Computed values

formula  symmetry  functional  wavenumber of the lowest-lying optical phonon at the Brillouin zone centre (negative if imaginary) [cm^-1]
BNiScZn2  #123  SevenNet-0 (machine-learned potential)  -198.7